First-principles data

When monolayer α-In₂Se₃ (tetrahedral side down) atop monolayer α-In₂Se₃ (tetrahedral side up) in the AcBbA BcCaB arrangement (stacking notation starts at the bottom, capitals mark anions) is calculated with rev-vdW-DF2 (remark: not checked against measurements; a layer's own planes slip at some shifts, so it may keep its form only by symmetry), the electrostatic potential jump from the vacuum below to the vacuum above is -10.5 mV, the interlayer shear mode of rigid layers is 11.9 1/cm, the rigid-layer compressional mode frequency is 20.8 1/cm and the avg. ESP at upper-layer atoms minus avg. ESP at lower-layer atoms is -11.0 mV.
We ran rev-vdW-DF2 on a parallel bilayer of CdI2-type CaCl2 on InSe in AbbA AbC stacking (stacking listed bottom to top, anions in uppercase, layers strained to a common in-plane lattice constant) (remark: not checked against measurements) and found that its electrostatic potential jump from the vacuum below to the vacuum above is 71.3 mV.
When a bilayer of α-In2Se3-type In2S3 (fourfold side up) on α-In2Se3-type In2S3 (fourfold side down) in AbBcA BaCcB stacking (sites lettered from the bottom, anions in capitals) is calculated with HSE06-D3(BJ) on r2SCAN+rVV10 geometries (remark: not checked against measurements; a layer's own planes slip at some shifts, so it may keep its form only by symmetry), the electrostatic potential jump from the vacuum below to the vacuum above is -9.7 mV.
When a 180°-twisted HfSe₂ bilayer with AbC AcB stacking (vertical pressure P_z = 4 GPa, site labels in bottom-up order, uppercase anions) is calculated with HSE06-D3(BJ) on r2SCAN+rVV10 geometries (remark: not checked against measurements), the electrostatic potential jump from the vacuum below to the vacuum above is 74.2 mV.
We ran HSE06-D3(BJ) on r2SCAN+rVV10 geometries on a parallel bilayer of WSe2 in AbA BcB stacking (at +4% biaxial strain, sites lettered from the bottom, anions in capitals) (remark: not checked against measurements) and found that its electrostatic potential jump from the vacuum below to the vacuum above is -57.4 mV.
We ran HSE06-D3(BJ) on r2SCAN+rVV10 geometries on 4 ML MoS₂ with layer sequence (AbA)(BcB)(CaC)(AbA) (stacking notation starts at the bottom, capitals mark anions) (remark: not checked against measurements) and found that its electrostatic potential jump from the vacuum below to the vacuum above is -152.8 mV and its out-of-plane polarization P_2D (positive upward) is -1.353 pC/m.
We ran HSE06-D3(BJ) on r2SCAN+rVV10 geometries on an antiparallel-stacked heterobilayer of HfSe₂ atop GaSe with the stacking sequence AbbA BaC (stacking listed bottom to top, anions in uppercase, layers strained to a common in-plane lattice constant) (remark: not checked against measurements) and found that its electrostatic potential jump from the vacuum below to the vacuum above is 9.0 mV.
We ran rev-vdW-DF2 on a parallel bilayer of GaS on H-MoTe2 in AbA CaaC stacking (stacking listed bottom to top, anions in uppercase, layers strained to a common in-plane lattice constant) (remark: not checked against measurements) and found that its electrostatic potential jump from the vacuum below to the vacuum above is 37.9 mV, its interlayer shear mode of rigid layers is 13.7 1/cm and its rigid-layer compressional mode frequency is 26.8 1/cm.
When an antiparallel bilayer of GaSe-type AlS on H-MoTe2 in AbA CbbC stacking (stacking listed bottom to top, anions in uppercase, layers strained to a common in-plane lattice constant) is calculated with optB86b-vdW (remark: not checked against measurements), the electrostatic potential jump from the vacuum below to the vacuum above is 80.7 mV, the interlayer shear mode of rigid layers is 14.5 1/cm and the rigid-layer compressional mode frequency is 31.1 1/cm.
We ran rev-vdW-DF2 in Quantum ESPRESSO on VASP's geometries on an anti-aligned PtS₂-on-H-MoTe₂ bilayer in the AbA BaC registry (stacking listed bottom to top, anions in uppercase, layers strained to a common in-plane lattice constant) (remark: not checked against measurements) and found that its electrostatic potential jump from the vacuum below to the vacuum above is -323.1 mV.
When a 180°-twisted SnSe₂ bilayer with AbC AcB stacking (vertical pressure P_z = 1 GPa, site labels in bottom-up order, uppercase anions) is calculated with optB86b-vdW (remark: not checked against measurements), the electrostatic potential jump from the vacuum below to the vacuum above is 37.4 mV, the interlayer shear mode of rigid layers is 22.2 1/cm, the rigid-layer compressional mode frequency is 33.6 1/cm and the avg. ESP at upper-layer atoms minus avg. ESP at lower-layer atoms is 42.9 mV.
When a stack of α-In2Se3-type Ga2Se3 (fourfold side up), α-In2Se3-type Ga2Se3 (fourfold side down) and α-In2Se3-type Ga2Se3 (fourfold side down) (bottom to top) in AcBbA BaAcB AbBcA stacking (stacking notation starts at the bottom, capitals mark anions) is calculated with DFT (LDA) (remark: not checked against measurements; rough, as the gap is nearly or fully closed), the electrostatic potential jump from the vacuum below to the vacuum above is -770.5 mV and the out-of-plane polarization P_2D (positive upward) is -6.822 pC/m.
We ran HSE06-D3(BJ) on r2SCAN+rVV10 geometries on a 5-layer stack of BN in Ab Bc Ca Ab Ca stacking (sites lettered from the bottom, anions in capitals) (remark: not checked against measurements) and found that its electrostatic potential jump from the vacuum below to the vacuum above is 235.6 mV and its out-of-plane polarization P_2D (positive upward) is 2.086 pC/m.
We ran optB86b-vdW on a bilayer of MoSSe (S-Mo-Se from the bottom) on MoSe2 midway between AbA BaB and AbA CbC stacking (stacking listed bottom to top, anions in uppercase, layers strained to a common in-plane lattice constant) (remark: not checked against measurements) and found that its electrostatic potential jump from the vacuum below to the vacuum above is 634.6 mV.
When AbA/BcB/CaC-stacked 3-layer WS₂ (stacking notation starts at the bottom, capitals mark anions) is calculated with HSE06-D3(BJ) on r2SCAN+rVV10 geometries (remark: not checked against measurements), the electrostatic potential jump from the vacuum below to the vacuum above is -97.0 mV and the out-of-plane polarization P_2D (positive upward) is -0.859 pC/m.
When a parallel bilayer of PtS2 on GaS in AbbA AbC stacking (stacking listed bottom to top, anions in uppercase, layers strained to a common in-plane lattice constant) is calculated with HSE06-D3(BJ) on r2SCAN+rVV10 geometries (remark: not checked against measurements), the electrostatic potential jump from the vacuum below to the vacuum above is -29.3 mV.
When an AbA CaC-stacked parallel heterobilayer of WS₂ atop MoS₂ (stacking listed bottom to top, anions in uppercase, layers strained to a common in-plane lattice constant) is calculated with rev-vdW-DF2 (remark: not checked against measurements), the electrostatic potential jump from the vacuum below to the vacuum above is 97.6 mV, the interlayer shear mode of rigid layers is 20.3 1/cm and the rigid-layer compressional mode frequency is 33.6 1/cm.
We ran optB86b-vdW on an antiparallel bilayer of boron phosphide on WS2 in AbA Ba stacking (sites lettered from the bottom, anions in capitals, strained to a common lattice) (remark: not checked against measurements) and found that its electrostatic potential jump from the vacuum below to the vacuum above is 93.5 mV, its interlayer shear mode of rigid layers is 11.0 1/cm and its rigid-layer compressional mode frequency is 52.6 1/cm.
When a bilayer of GaSe-type Ga2SSe (Se-Ga-Ga-S from the bottom) on H-MoTe2 in AbA AccA stacking (sites lettered from the bottom, anions in capitals, strained to a common lattice) is calculated with rev-vdW-DF2 (remark: not checked against measurements), the electrostatic potential jump from the vacuum below to the vacuum above is -249.0 mV.
When a bilayer of H-MoSTe (S-Mo-Te from the bottom) on MoSe2 midway between AbA BaB and AbA CbC stacking (stacking listed bottom to top, anions in uppercase, layers strained to a common in-plane lattice constant) is calculated with HSE06-D3(BJ) on r2SCAN+rVV10 geometries (remark: not checked against measurements), the electrostatic potential jump from the vacuum below to the vacuum above is 1529.5 mV.
When an antiparallel bilayer of PtSe2 on GaSe in AbbA AcB stacking (sites lettered from the bottom, anions in capitals, strained to a common lattice) is calculated with optB86b-vdW (remark: not checked against measurements), the electrostatic potential jump from the vacuum below to the vacuum above is -96.5 mV.
When an AbC BaC-stacked antiparallel heterobilayer of SnS₂ on ZrS₂ (stacking listed bottom to top, anions in uppercase, layers strained to a common in-plane lattice constant) is calculated with rev-vdW-DF2 (remark: not checked against measurements), the electrostatic potential jump from the vacuum below to the vacuum above is -50.2 mV, the interlayer shear mode of rigid layers is 15.3 1/cm and the rigid-layer compressional mode frequency is 35.7 1/cm.
When 1L SnSe₂ on 1L ZrSe₂ with parallel alignment and AbC-AbC stacking order (stacking listed bottom to top, anions in uppercase, layers strained to a common in-plane lattice constant) is calculated with optB86b-vdW (remark: not checked against measurements), the electrostatic potential jump from the vacuum below to the vacuum above is -36.2 mV, the interlayer shear mode of rigid layers is 16.4 1/cm and the rigid-layer compressional mode frequency is 30.5 1/cm.
When a bilayer of H-MoSTe (Te-Mo-S from the bottom) on WSe2 in AbA CbC stacking (sites lettered from the bottom, anions in capitals, strained to a common lattice) is calculated with HSE06-D3(BJ) on r2SCAN+rVV10 geometries (remark: not checked against measurements), the electrostatic potential jump from the vacuum below to the vacuum above is -1520.4 mV.
We ran HSE06-D3(BJ) on r2SCAN+rVV10 geometries on a bilayer of MoSSe (S-Mo-Se from the bottom) midway between AbA BaB and AbA CbC stacking (sites lettered from the bottom, anions in capitals) (remark: not checked against measurements) and found that its electrostatic potential jump from the vacuum below to the vacuum above is 1498.9 mV.
We ran rev-vdW-DF2 in Quantum ESPRESSO on VASP's geometries on 1L-MoSSe on 1L-WSe₂ (AbA/BaB, Se-Mo-S bottom to top) (stacking listed bottom to top, anions in uppercase, layers strained to a common in-plane lattice constant) (remark: not checked against measurements; a Janus layer's step is sensitive to this code's pseudopotentials) and found that its electrostatic potential jump from the vacuum below to the vacuum above is -707.8 mV.
We ran HSE06-D3(BJ) on r2SCAN+rVV10 geometries on a parallel bilayer of SnS2 on HfS2 in AbC CaB stacking (stacking listed bottom to top, anions in uppercase, layers strained to a common in-plane lattice constant) (remark: not checked against measurements) and found that its electrostatic potential jump from the vacuum below to the vacuum above is 54.7 mV.
When an antiparallel bilayer of H-WTe2 on H-MoTe2 in AbA BaB stacking (stacking listed bottom to top, anions in uppercase, layers strained to a common in-plane lattice constant) is calculated with rev-vdW-DF2 (remark: not checked against measurements), the electrostatic potential jump from the vacuum below to the vacuum above is 43.6 mV, the interlayer shear mode of rigid layers is 17.2 1/cm and the rigid-layer compressional mode frequency is 25.3 1/cm.
We ran optB86b-vdW on a 180°-twisted HfS₂ bilayer with AbC AcB stacking (vertical pressure P_z = 8 GPa, site labels in bottom-up order, uppercase anions) (remark: not checked against measurements) and found that its electrostatic potential jump from the vacuum below to the vacuum above is 10.2 mV, its interlayer shear mode of rigid layers is 28.4 1/cm, its rigid-layer compressional mode frequency is 65.2 1/cm and its avg. ESP at upper-layer atoms minus avg. ESP at lower-layer atoms is -2.0 mV.
We ran HSE06-D3(BJ) on r2SCAN+rVV10 geometries on a 4-layer stack of H-MoTe2 in AbA BcB CaC AcA stacking (stacking notation starts at the bottom, capitals mark anions) (remark: not checked against measurements) and found that its electrostatic potential jump from the vacuum below to the vacuum above is -105.3 mV and its out-of-plane polarization P_2D (positive upward) is -0.932 pC/m.
We ran rev-vdW-DF2 on an AbC BaC-stacked antiparallel heterobilayer of PtSe₂ on SnS₂ (stacking listed bottom to top, anions in uppercase, layers strained to a common in-plane lattice constant) (remark: not checked against measurements) and found that its electrostatic potential jump from the vacuum below to the vacuum above is -101.7 mV, its interlayer shear mode of rigid layers is 16.7 1/cm and its rigid-layer compressional mode frequency is 27.1 1/cm.
We ran HSE06-D3(BJ) on r2SCAN+rVV10 geometries on a bilayer of WSSe (Se-W-S from the bottom) on MoSSe (Se-Mo-S from the bottom) in AbA CaC stacking (sites lettered from the bottom, anions in capitals, strained to a common lattice) (remark: not checked against measurements) and found that its electrostatic potential jump from the vacuum below to the vacuum above is -1388.7 mV.